Simulation summary

We ran r2SCAN+rVV10 on an O atom (bonded to O, and to Ga of the surface) of intact adsorbed O3 on amorphous InGaZnO₄ bearing 6.9 OH groups per square nanometer (surface coverage 0.86 nm⁻²) (remark: one small patch, and a learned potential made the glass; the surface is metastable, as it has a lower form; a bond of the surface opens) and found that its O-O bond distance is 1.44 Å, its adsorbate–substrate bond distance d(O–Ga) is 1.86 Å and its height above the topmost non-hydrogen atom of the adsorbate-free surface is 0.6 Å.

When a native oxygen interstitial adjacent to a native oxygen interstitial in alpha-Al₂O₃ (R-3c, no. 167) (q = 0, point group C2) is calculated with PBEsol at r2SCAN's lattice (remark: the structure may be metastable in r2SCAN), the bond length O-O (the 2nd shortest at the defect) is 1.377 Å and the minimum O-O bond distance at the defect site is 1.376 Å.

When tin on the silicon site adjacent to a native oxygen interstitial in alpha-quartz SiO₂ (P3₂21, no. 154) (q = 0, point group C1) is calculated with r2SCAN, the O–O bond length at the defect is 1.514 Å and the total magnetic moment (spin contribution) is 0 μB.